HSE06 hybrid DFT gives GaAlSrGe2O8 [P3] (remark: doubtful: it includes the strain energy of another functional's geometry) an energy relative to the composition-weighted average of SrAl2Ge2O8 and SrGa2Ge2O8 in their P-3 forms of 1.750 meV per atom.